Simulation summary

| formula | space group | system | functional | remark | result |
|---|---|---|---|---|---|
| La2ZrSn2 | Immm, #71 | - | r²SCAN | - | mean density of states in a window of roughly ±0.2 eV centred on EF 0.861 states/eV per atom; GH 36.67 GPa; modulus of elasticity (Hill average) 92.44 GPa; Poisson's ratio (Hill) 0.260; longitudinal sound velocity vl (polycrystalline) 4.145 km/s; polycrystalline shear wave velocity 2.360 km/s |
| Hf3SSe2Te3 | P3m1, #156 | - | HSE | - | mean density of states in a window of roughly ±0.2 eV centred on EF 0.119 states/eV per atom |
| Co2Pt2Ni3 | Cm, #8 | - | HSE | - | mean density of states in a window of roughly ±0.2 eV centred on EF 0.295 states/eV per atom; spin polarization near the Fermi level -13.66 %; largest atomic spin magnetic moment 2.385 Bohr magnetons |
| Ti5C4 | I4/m | on the lattice of Ti5N4 | r²SCAN | - | mean density of states in a window of roughly ±0.2 eV centred on EF 0.263 states/eV per atom |
| TaNbC2 | P-6m2 | at 5 GPa | PBEsol+SOC | - | mean density of states in a window of roughly ±0.2 eV centred on EF 0.413 states/eV per atom; average band velocity magnitude at EF 4.311 10⁵ m/s |
| α-MoB2 | - | [1-100] axis strained by +1%, remaining dimensions unchanged | GGA-PBEsol | - | mean density of states in a window of roughly ±0.2 eV centred on EF 0.490 states/eV per atom; average band velocity magnitude at EF 6.484 10⁵ m/s; energy relative to the unstrained structure 1.558 meV atom⁻¹; uniaxial stress σ (positive in tension) 5.966 GPa |
| NbZrW2C4 | P2/m, #10 | - | r²SCAN+SOC | - | mean density of states in a window of roughly ±0.2 eV centred on EF 0.338 states/eV per atom |
| K2In | P6/mmm, #191 | - | r²SCAN | - | mean density of states in a window of roughly ±0.2 eV centred on EF 0.632 states/eV per atom; average band velocity magnitude at EF 3.667 10⁵ m/s; GH 5.09 GPa; modulus of elasticity (Hill average) 13.16 GPa; c11 23.06 GPa; c12 10.82 GPa |
| Y5N | R-3m, #166 | uniaxial strain ε = -1.5% along [1-100] | GGA-PBEsol | - | mean density of states in a window of roughly ±0.2 eV centred on EF 1.024 states/eV per atom; energy relative to the unstrained structure 1.766 meV atom⁻¹; uniaxial stress σ (positive in tension) -1.482 GPa |
| Fe7Ni3 | C2/m | +2% uniaxial strain along [001] | BEEF-vdW | - | mean density of states in a window of roughly ±0.2 eV centred on EF 0.985 states/eV per atom; spin polarization near the Fermi level -42.45 %; largest atomic spin magnetic moment 2.497 Bohr magnetons |
| Mn2CrGeS6 | R3, #146 | - | HSE | - | mean density of states in a window of roughly ±0.2 eV centred on EF 0.315 states/eV per atom; spin polarization near the Fermi level 16.32 %; largest atomic spin magnetic moment 4.162 Bohr magnetons |
| Ir2NiCu2Al5 | Cm, #8 | fixed Co2NiCu2Al5 cell | HSE | - | mean density of states in a window of roughly ±0.2 eV centred on EF 0.285 states/eV per atom |
| K2NbBr2I4 | I4/mmm, #139 | - | HSE | doubtful: a missing or small moment may come from starting with too little spin, or none | mean density of states in a window of roughly ±0.2 eV centred on EF 0.454 states/eV per atom |
| VRe | P2_1/m, #11 | shear strain of +1.5% between the [010] and [100] directions | GGA-PBEsol | - | mean density of states in a window of roughly ±0.2 eV centred on EF 0.592 states/eV per atom; average band velocity magnitude at EF 5.306 10⁵ m/s; energy relative to the unstrained structure 1.405 meV atom⁻¹; shear component of the stress tensor 2.231 GPa |
| Ti2Se3Te | R3m, #160 | - | optB88-vdW | - | mean density of states in a window of roughly ±0.2 eV centred on EF 0.630 states/eV per atom |
| TaPt2Pd | Pmmn, #59 | (001) plane strained biaxially by +1.6% | GGA-PBEsol | - | mean density of states in a window of roughly ±0.2 eV centred on EF 0.458 states/eV per atom; energy relative to the unstrained structure 10.96 meV atom⁻¹; mean biaxial stress (tension positive) 6.991 GPa |